DFT results

Compound; Space group; Functional; E − E(diamond structure) [meV/atom]
β-tin Si; I4_1/amd; MACE-MPA-0 (machine-learned potential); 283.5